1. hydroxylated monoclinic HfO2(-111) surface (2.3 terminal OH/nm², 2.3 bridging OH/nm²), surface Hf atom (bonded to 6 O, and to Cl of the adsorbate; 1.8 Å below the adsorbate-free surface's top heavy atom; one of 2 alike) beside intact adsorbed SiCl4, coverage 0.76 × 10¹⁴ cm⁻²: r²SCAN ΔSCF on r²SCAN+rVV10 geometries (remark: its lab check passed, but had no case like this; its calibration, in a metal, may not carry over; at best metastable, as a reacted form is lower; less sure for a transition metal in a compound) Hf 4f7/2 BE (vs. E_vac of the adsorbate-free surface, one-point calibration to experiment) 21.39 eV